DFT results

We ran LDA on wurtzite SiGe (space group P63mc) (-3.6% uniaxial strain along [0001], other dimensions held) and found that its E_strain is 18.15 meV per atom and its σ_uniaxial (tensile > 0) is -8.090 GPa.